{"compound": "ZnSnO", "space_group": "I4/mmm", "method": "r2SCAN+rVV10", "theoretical E_gap [eV]": 0.00}